Calculated properties

Ca2SnSeS2 in C2 was studied in LDA, where its mixing energy relative to Ca2SnS3 and Ca2SnSe3 in the Immm structure equals 7.688 meV per atom.